Computed values

Within GGA-PBEsol, Cu self-diffusion along the Σ13 (320)[001] symmetric tilt grain boundary in fcc Cu (remark: the same calculation in r2SCAN missed its lab check) is found to have a diffusion barrier of the Cu vacancy along [001] of 0.50 eV and a Cu SIA migration energy along [001] of 0.54 eV.